DFT results

TaNb₂N₃ (space group Imm2), vanadium substitutional on niobium (site 2 of 2), substitution level 1/8 / PET-OMAD-S (machine-learned potential) / substitutional energy 0.3 eV